Computed values

DFT (r2SCAN) gives Si: the Si(001) surface with 4 O added, structure 1b1fb5 an energy relative to the starting structure of -2.16 eV.